DFT results

Task: estimate the r2SCAN+rVV10 result for RuO4 adsorbed on a full inhibitor layer of pivalic acid (bound by tBuCOOH → C5H9O2* + ½ H2; 3.8 per nm²), less one molecule per cell, on bare Ru(0001) slab (1.57 nm² cell) (remark: not checked against measurements; the inhibitors move aside, over an unknown barrier).
Answer: molecular adsorption energy, E(surface + molecule) − E(surface) − E(molecule) -4.77 eV

Task: estimate the r2SCAN molecular dynamics result for the recoil ejection of Br from the surface of (111) surface of copper, initially bare, with 4.6 bromine atoms added per square nanometer (kick along the outward normal to the Br atom, which has 3 Br-Cu bonds to the surface and lies 0.01 Å below the highest atom, 0.66 nm² cell at 0 K, one trajectory after a recoil of 3.613 eV).
Answer: peak pull-back force F_max(Br) 1.75 eV/Å, Br rise at F_max 0.68 Å, emission angle with respect to the normal at the moment the bromine escapes the surface 1 deg, lateral translational energy of Br upon detachment from the surface 0.00 eV, E_kin of the slab at the instant the ejected Br clears the surface 0.11 eV and largest displacement of any substrate atom when the bromine atom breaks free of the surface 0.20 Å

Task: estimate the LAK on r2SCAN geometries result for an In atom (bonded to 5 O; 2.33 Å from the defect) at an O vacancy holding one H (charge -1; as H on metal; the missing O was bonded to 3 In; nearest metals In at 1.4 Å, In at 1.9 Å, In at 2.3 Å, In at 3.1 Å and In at 3.8 Å) in amorphous In2O3 (remark: such values missed their lab check, which had only other elements; a learned potential made the glass; metals trap two of the electrons, and in HSE06 such forms are almost never as stable as charge +1).
Answer: quadrupole coupling constant C_Q of ¹¹⁵In -227 MHz

Q: What does HISS give for interstitial H in amorphous InGaZnO4 (cooled at 3 K/ps) (168-atom sample no. 4) (remark: a learned potential made the glass; not checked against measurements)?
A: The charge transition level ε(+1/-1) below the CBM using the lowest-energy site of each charge state (-1 state restricted to the hydride) is -0.54 eV and the depth of the thermodynamic transition level ε(+1/-1) below the CBM, using the most stable site for each charge is -0.44 eV.

Task: estimate the DFT (r2SCAN) result for a Zn atom (neighbours O at 1.92, 2.01, 2.05, 2.12 and 2.32 Å; nearest metal Zn at 3.03 Å; 2.64 Å from the defect) at interstitial H (charge +1; as a hydroxyl; nearest metals Zn at 2.3 Å, Zn at 2.6 Å, Zn at 2.7 Å, In at 2.8 Å and In at 2.8 Å) in amorphous In-Ga-Zn oxide (In:Ga:Zn = 4:2:3) (remark: not checked against measurements; a learned potential made the glass; without the cell's charged background, about 0.2 eV higher per unit of positive charge; with the core hole its sign may differ).
Answer: initial-state Zn 1s core-level binding energy shift relative to the Zn average in the defect-free film -0.01 eV and ΔE_B(Zn 1s, initial state) with respect to the same site in the defect-free cell 0.48 eV

Q: What does DFT (r2SCAN) give for interfacial N in the Mo(110)/SiO2(0001) coincidence interface (crystalline SiO2, α-quartz structure, O-terminated) (one solute atom per 1.19 nm², matched at 17:6 surface cells, rotated by 4.7°, SiO2 strained by -0.9% and -4.3%) (remark: not checked against measurements; an idealized interface, with no sites tried inside the SiO2; the partner has distorted)?
A: The E_seg,min (from a bulk Mo interstitial site, negative if bound) is -1.70 eV.

Task: estimate the transition-state theory on rev-vdW-DF2//r2SCAN+rVV10 result for TaCl5 adsorbed on a full inhibitor layer of butanethiol (bound by BuSH → C4H9S* + ½ H2; 5.9 per nm²), less one molecule per cell, on bare Mo(110) slab (1.54 nm² cell, gas at 10 Pa) (remark: not checked against measurements; its electronic state is in doubt; the adsorbed precursor is ionized, so this holds only at about one per cell; with estimated vibrations).
Answer: log10 θ_mol,eq (fractional, non-reactive) at 400 °C -9.0

Q: What does a collision-limit estimate on ωB97M(2)//PBE0-D3(BJ) give for the gas-phase reaction Cr(acac)3 → Cr(acac)2 + acac (acac: acetylacetonato) (remark: not checked against measurements)?
A: The log10 of the upper limit to the high-pressure-limit rate constant (s⁻¹) at 200 °C is -15.0, the log10 of the upper limit to the high-pressure-limit rate constant (s⁻¹) at 300 °C is -8.6 and the log10 of the upper limit to the high-pressure-limit rate constant (s⁻¹) at 400 °C is -4.1.